First-principles data

r2SCAN+D4 gives IrTe6Br3 in R-3c a volume per atom of 31.4 Å³ per atom.